With r2SCAN meta-GGA, we obtain for Ag3 Ga3 Ta1 Y1 in P-4m2, no. 115 (under biaxial strain of +0.5% in the (110) plane) an energy relative to the unstrained cell of 0.452 meV/atom and a mean in-plane stress, positive in tension of 0.779 GPa.